Calculated properties

We ran r2SCAN on lutetium and tantalum co-doped HfO2, antipolar orthorhombic phase (Pbca), at 6.25% and 6.25% of cation sites, respectively (cell and ions relaxed to zero stress, single Hf28Lu2Ta2O64 SQS cell) (remark: not checked against measurements) and found that its energy relative to the polar Pca21 phase is -15.5 meV per formula unit.
We ran RPBE//rev-vdW-DF2 on the reaction acac* + HCOOH* → Hacac* + HCOO* on Ru(10-11) (Hacac: acetylacetone (enol), acac: acetylacetonate) (remark: not checked against measurements) and found that its reaction energy (each species adsorbed separately) is -0.60 eV.
When the gas-phase dissociation MoCpMe(CO)3⁻ (rearranged) → MoMe(CO)3 + Cp⁻ is calculated with ωB97M-V//ωB97X-D3(BJ) (remark: not checked against measurements), the dissociation energy at 0 K is 3.20 eV.
When Co(CO)3(NO) on a suspended single layer of MoS2 (non-dissociative adsorption, θ = 0.72 nm⁻²) is calculated with RPBE-D3//r²SCAN+rVV10 (remark: not checked against measurements), the adsorption energy (negative if bound) is -0.41 eV.
We ran r2SCAN on vacancy-compensated Sc-doped Pca2₁ Hf0.5Zr0.5O2, Sc on 12.5% of cation sites and vacancies on 3.12% of O sites ((111) film, -2% biaxial strain, one Hf14Zr14Sc4O62 SQS) (remark: not checked against measurements; the polar phase is strongly distorted) and found that its lattice constant a is 5.179 Å, its lattice constant b is 5.036 Å and its lattice constant c is 5.078 Å.
We ran HSE06 on r²SCAN geometries (VASP) on Si on Ga's site at the intrinsic stacking fault on (111) in GaP [F-43m] (charge state +1, relative to its bulk site on the lower-energy side of the polar fault) (remark: not checked against measurements; uncertain by about 0.005 eV from the potential step across the fault) and found that its site energy (0.4 Å from the fault's middle towards the cation face, in hexagonal stacking) is 0.006 eV, its site energy (2.8 Å from the fault's middle towards the anion face, in hexagonal stacking) is 0.021 eV and its site energy (3.6 Å from the fault's middle towards the cation face, in cubic stacking) is -0.012 eV.
We ran r2SCAN on the Si-B pair (Si on Cu's site and interstitial B) in Cu [Fm-3m] (108-site supercell, pair separation 4.05 Å, 1 common host neighbor, B coordinated by 6 Cu) (remark: not checked against measurements; the lone B has another site of nearly the same energy; may not be converged with the k-mesh) and found that its binding energy (positive if they attract) is 0.017 eV.
We ran ωB97M-V//r²SCAN+rVV10 on the reaction C3H9Si* + H2O → C3H10OSi + H* at a full inhibitor layer of (diethylamino)trimethylsilane (bound by SiMe3(NEt2) + H* → SiC3H9* + C4H11N; 2.5 per nm²) on amorphous HfO2 with 6.7 OH per nm² (1.19 nm² cell) (remark: r2SCAN+rVV10 missed its lab check on layers' densities and losses; one patch of a glass that a learned potential made) and found that its activation barrier (from the adsorbed state) is 1.97 eV, its transition-state energy (relative to the separated reactants) is 1.22 eV, its reaction energy (from the separated reactants to the adsorbed products) is -0.34 eV, its reaction energy (from the separated reactants to the separated products) is 0.52 eV and its desorption energy of the gaseous product is 0.86 eV.
When the gas-phase reaction As(NMe2)3 + HF → AsF(NMe2)2 + HNMe2 is calculated with transition-state theory on CCSD(T)//PBE0-D3(BJ) (remark: not checked against measurements; the reactants first form a complex; the barrier from the reactants' complex may be much higher), the log10 of the rate per molecule in s⁻¹ under 100 Pa of the co-reactant (200 °C) is 1.2, the log10 of the rate per molecule in s⁻¹ under 100 Pa of the co-reactant (300 °C) is 1.4 and the log10 of the rate per molecule in s⁻¹ under 100 Pa of the co-reactant (400 °C) is 1.6.
When the gas-phase dissociative electron attachment e⁻ + MgMe2 → MgMe + CH3⁻ is calculated with B2GP-PLYP-D3(BJ)//ωB97X-D3(BJ) (remark: not checked against measurements), the thermochemical threshold energy at 0 K is 2.69 eV.
When acetylacetone (enol) adsorbed on α-cristobalite SiO2(101) with 4.9 single silanols per nm² (non-dissociative adsorption, θ = 0.61 nm⁻²) is calculated with CCSD(T)-corrected RPA+rSE//r²SCAN+rVV10 (remark: this method missed its lab check), the adsorption energy (negative if bound) is -0.89 eV.
We ran r²SCAN+rVV10 on a surface Ir atom (bonded to 9 Ir, and to Cl and Ta of the adsorbate; 0.1 Å above the adsorbate-free surface's top heavy atom; one of 2 alike) beside the adsorbed product of the step TaCl5 → TaCl4* + Cl* on bare Ir(111) (coverage 0.98 per nm²) (remark: the product may have lower forms) and found that its shortest bond length Ir-Ir is 2.68 Å, its longest bond length Ir-Ir is 2.84 Å, its bond length Ir-Cl (to the adsorbate) is 2.47 Å and its bond length Ir-Ta (to the adsorbate) is 2.86 Å.
When a C atom (in CH3; bonded to 3 H, and to Si of the surface; one of 3 alike) of reacted GaMe3 (split into Ga (on N) and 3 × CH3 (on Si)) on bare β-Si3N4(0001) (coverage 0.67 per nm²) is calculated with HSE06 ΔSCF on r²SCAN+rVV10 geometries (remark: not checked against measurements; the surface is metastable, as it has a lower form; other products may be lower), the core-level C 1s binding-energy shift (relative to C bonded to 3 H and Ga in gaseous GaMe3) is -0.15 eV.
We ran r2SCAN on a Si3≡C• dangling bond near the Al2O3/4H-SiC(0001) interface (1.0 Å into the 4H-SiC from interface 2, the C face, (000-1), of 4H-SiC against Al2O3, total charge 0, reaction: among the atoms of C• + H2, a step that breaks C-H and Al-H and forms C-H, Al-H and Al-H) (remark: one path at one site in one model; an end point may not be fully relaxed; the same calculation in HSE06 missed its lab check) and found that its energy of the final state relative to the neutral dangling bond alone and H2 in the gas is 0.75 eV and its reaction energy from separated reactants to separated products is 0.51 eV.
When the reaction HF + Sn(OH)3(OGa(OH)2(H2O)) → Ga(OH)3(H2O) + SnF(OH)3 in aqueous solution (in pure water, 1 M undissociated molecules, continuum solvation only) is calculated with PBE0-D3(BJ)/SMD//B3LYP-D4 (remark: checked against only a few measurements; the continuum hydrates HF too weakly), the Gibbs energy of reaction at 25 °C is -22.5 kJ/mol.
When the reaction SiF2* → SiF* + F* on Si-terminated PtSi(011) (axes b < a < c) is calculated with optB88-vdW//rev-vdW-DF2 (remark: the same calculation in rev-vdW-DF2 missed its lab check), the activation barrier from the adsorbed reactant is 0.75 eV and the energy of the transition state relative to the gas-phase reactant is -1.15 eV.